First-principles data

When Cu2KF6 in Ima2, No. 46 is calculated with r2SCAN, the theoretical density is 3.58 g/cc, the signed distance to the hull of all other phases (positive above) is 6 meV atom⁻¹, the energy of cohesion is 3.64 eV per atom and the electronic DOS g(EF) is 0.13 per eV per atom.

We ran r²SCAN+rVV10 on TlHg2CsAs2 in P-3m1, No. 164 and found that its magnetization M is 0.0 Bohr magnetons per atom.

We ran r²SCAN+U on MnHgF6 in R-3, No. 148 and found that its theoretical density is 5.78 g/cc and its signed distance to the hull of all other phases (positive above) is -75 meV atom⁻¹.

We ran r2SCAN on CsAlTiO4 in F-43m and found that its magnetization M is 0.0 Bohr magnetons per atom.

When HoHSe in P-6m2, No. 187 is calculated with HSE06 (remark: 4f levels left out), the theoretical Eg^dir is 2.82 eV.

We ran HSE06 on Tl4OCl2 in P4/mmm, No. 123 and found that its theoretical Eg^dir is 1.98 eV.

When NiSe2I2Br4 in P-1, No. 2 is calculated with r²SCAN+rVV10, the theoretical density is 4.55 g/cc, the signed distance to the hull of all other phases (positive above) is 103 meV atom⁻¹ and the energy of cohesion is 2.30 eV per atom.

We ran r²SCAN+U on Mo2VAlO6 in R32, No. 155 and found that its theoretical density is 5.74 g/cc and its signed distance to the hull of all other phases (positive above) is 18 meV atom⁻¹.

When CrCsF4 in P-62m, No. 189 is calculated with r2SCAN, the magnetization M is 0.0 Bohr magnetons per atom.

When Ba2GeSe4 in P2_1/m, No. 11 is calculated with PBE, the theoretical Eg^dir is 1.02 eV.

When BeCsF3 in Pnma, No. 62 is calculated with PBE, the theoretical density is 3.36 g/cc, the signed distance to the hull of all other phases (positive above) is -13 meV atom⁻¹ and the energy of cohesion is 4.73 eV per atom.

When Be2NbSi2N5 in P3m1 is calculated with r2SCAN, the magnetization M is 0.0 Bohr magnetons per atom.

We ran PBEsol+U+V (U and V by linear response) on ReBaO3 in Pm-3m, No. 221 (element: Re) and found that its PBEsol+U+V max. site moment is 1.33 μ_B.

When VBaO2N in P4mm, No. 99 is calculated with r²SCAN+rVV10, the theoretical density is 5.87 g/cc and the energy of cohesion is 5.92 eV per atom.

We ran PBE on AlCuF6 in P2_1/c, No. 14 and found that its theoretical Eg^dir is 1.02 eV.

We ran r2SCAN on MgRu2ZnGa2Ge2 in Pmn21 and found that its theoretical density is 6.84 g/cc, its energy of cohesion is 3.92 eV per atom and its electronic DOS g(EF) is 0.162 per eV per atom.

When Ga2Nb3 in P4/mbm, No. 127 is calculated with PBE, the theoretical density is 8.19 g/cc, the signed distance to the hull of all other phases (positive above) is -22 meV atom⁻¹, the energy of cohesion is 5.61 eV per atom and the electronic DOS g(EF) is 0.40 per eV per atom.

We ran HSE06 on TiLi2N2 in Pmma, No. 51 and found that its ΔEf is -1.2 eV per atom.

We ran an optimally tuned hybrid (PBE-based, with a spin-orbit correction) on SrBa2TeO6 in R-3, No. 148 and found that its theoretical direct–fundamental bandgap difference (optimally tuned hybrid functional) is 0.12 eV.

We ran r2SCAN on ZrCuSiAs-type MnLaAsO and found that its magnetization M is 0.0 Bohr magnetons per atom.

We ran HSE06 on CoAlO4H2 in Pmn2_1, No. 31 and found that its theoretical Eg^dir is 3.63 eV.

We ran HSE06 on BeSrLi2F6 in F222, No. 22 and found that its magnetization M is 0.0 Bohr magnetons per atom.

We ran r²SCAN+rVV10 on Ba2SrSnSe4 in R-3m and found that its theoretical density is 5.10 g/cc, its signed distance to the hull of all other phases (positive above) is 64 meV atom⁻¹ and its energy of cohesion is 4.45 eV per atom.

When RuMn3 in P4/mmm, No. 123 is calculated with r2SCAN, the shear modulus μ is 77 GPa and the Young's modulus of elasticity is 194 GPa.

When Ru2BaP2 in I4/mmm, No. 139 is calculated with r2SCAN, the bulk modulus B is 98 GPa.

When rubidium chromate in C2/m, No. 12 is calculated with HSE06, the theoretical band gap is 4.5 eV.

When Ca7Ge in Fm-3m, No. 225 is calculated with PBE, the theoretical density is 2.01 g/cc, the signed distance to the hull of all other phases (positive above) is 222 meV atom⁻¹, the energy of cohesion is 2.15 eV per atom and the electronic DOS g(EF) is 1.17 per eV per atom.

When Zr2CuGa8 in P4/mmm is calculated with r2SCAN, the ΔEf is -0.3 eV per atom.

We ran r2SCAN on monoclinic sodium yttrium chloride and found that its theoretical Eg^dir is 5.79 eV.

When ordered Cs0.2Rb0.8F in C2/m, No. 12 is calculated with r2SCAN, the ΔEf is -2.8 eV per atom.

When InPb2CsSe6 in P1, No. 1 is calculated with HSEsol, the theoretical band gap is 1.4 eV.

When InTi5C4 in R3m, No. 160 is calculated with r2SCAN, the theoretical density is 5.52 g/cc, the signed distance to the hull of all other phases (positive above) is 18 meV atom⁻¹, the energy of cohesion is 6.53 eV per atom and the electronic DOS g(EF) is 0.18 per eV per atom.